Simulation summary

We ran scalar-relativistic r2SCAN on a pair of neutral Sc and Ag atoms in vacuum (lowest-lying state found, measured from the free-atom dissociation limit) (remark: not checked against measurements) and found that its pair potential V(r) at r = 0.25 Å is 10173.5 eV, its pair potential V(r) at r = 0.3 Å is 6727.5 eV, its pair potential V(r) at r = 0.35 Å is 4518.6 eV, its pair potential V(r) at r = 0.4 Å is 3163.5 eV, its pair potential V(r) at r = 0.45 Å is 2285.3 eV and its pair potential V(r) at r = 0.5 Å is 1693.1 eV. We ran r2SCAN+rVV10 on one Na atom on free-standing monolayer 1H-WS2 with O in place of one S of the upper face (where it lands from below) (remark: the spin state depends on the k-mesh) and found that its Na magnetic moment (Hirshfeld) is 0.00 Bohr magnetons and its M_tot is 1 Bohr magnetons.